[Boltzmann transport with scattering in proportion to the density of states (r2SCAN's bands fitted to HSE06's, with spin-orbit coupling)] silver orthoarsenate (Ag3AsO4) (#218), temperature: 300, bands: hse06, doping: 20: Seebeck coefficient at 300 K and an electron concentration of 10²⁰ cm⁻³ with a scattering rate proportional to the density of states = -28 μV/K, S (p = 10²⁰ cm⁻³, T = 300 K, τ⁻¹ ∝ DOS) = 213 μV/K
[scattering in proportion to the density of states in r2SCAN with spin-orbit coupling] NaCuSe (P4/nmm), temperature: 300, doping: 20: Seebeck coefficient at 300 K and an electron concentration of 10²⁰ cm⁻³ with a scattering rate proportional to the density of states = -6 μV/K, S (p = 10²⁰ cm⁻³, T = 300 K, τ⁻¹ ∝ DOS) = 84 μV/K
[scattering in proportion to the density of states in r2SCAN with spin-orbit coupling] Tl2CdSnSe4 (#121), temperature: 300, doping: 20: Seebeck coefficient at 300 K and an electron concentration of 10²⁰ cm⁻³ with a scattering rate proportional to the density of states = -46 μV/K, S (p = 10²⁰ cm⁻³, T = 300 K, τ⁻¹ ∝ DOS) = 48 μV/K
[scattering in proportion to the density of states in r2SCAN with spin-orbit coupling] Na3Li4Ca4Bi5 (#82), temperature: 300, doping: 20: Seebeck coefficient at 300 K and an electron concentration of 10²⁰ cm⁻³ with a scattering rate proportional to the density of states = -26 μV/K, S (p = 10²⁰ cm⁻³, T = 300 K, τ⁻¹ ∝ DOS) = 185 μV/K